CdGa4P4Se (R3m), +0.5% uniaxial strain along [0001]
functional: PBEsol
remark: doubtful
total (electronic + ionic) dielectric constant: 13

Rb2CaCl2I2 (I4/mmm), +2% biaxial strain in the (001) plane, other dimensions held
functional: r²SCAN
total (electronic + ionic) dielectric constant: 8

ordered Rb0.5K0.5AuSe0.5S0.5 (Amm2), -1% biaxial strain in the (001) plane
functional: PBEsol
total (electronic + ionic) dielectric constant: 9

PdPbF6 (R-3)
functional: PBEsol
total (electronic + ionic) dielectric constant: 10

MgHgS2 (Pmn21)
functional: PBEsol
remark: doubtful
total (electronic + ionic) dielectric constant: 12

GaTaO4 (I41md)
functional: PBEsol
total (electronic + ionic) dielectric constant: 39

CsIBr6 (R-3m)
functional: LDA
remark: doubtful
total (electronic + ionic) dielectric constant: 16

BeAl2TeSe3 (P1)
functional: r²SCAN
total (electronic + ionic) dielectric constant: 8

CsKTe (R-3m)
functional: r²SCAN
total (electronic + ionic) dielectric constant: 6

RbMgN3O6 (R3)
functional: r2SCAN+D3(BJ)-ATM
total (electronic + ionic) dielectric constant: 7

BaZn2MgSi2O8 (P-3)
functional: PBEsol
total (electronic + ionic) dielectric constant: 12

Ca4AsPF2 (Pmm2)
functional: r²SCAN
remark: doubtful
total (electronic + ionic) dielectric constant: 13